{"compound": "(100) MgZr5Ru6 surface", "space_group": "Immm, no. 71", "method": "r2SCAN", "surface energy γ [J m⁻²]": 2.31}
{"compound": "(11-20) BaCa2MgSi2O8 surface", "space_group": "P-3, no. 147", "method": "r²SCAN+rVV10", "surface energy γ [J m⁻²]": 1.32}